Calculated properties

We ran B3LYP-D4/C-PCM on the fourth transition state in the aqueous cleavage of the Si-O bond of SiF3-OSn(OH)3 (a cluster model of a silicate of Sn) by F⁻ (3 further explicit waters, etchant at 1 mol/L, associative path; at this point: H transfer) and found that its Si–O(leaving group) distance is 1.822 Å and its absolute value of the imaginary frequency is 516 cm^-1.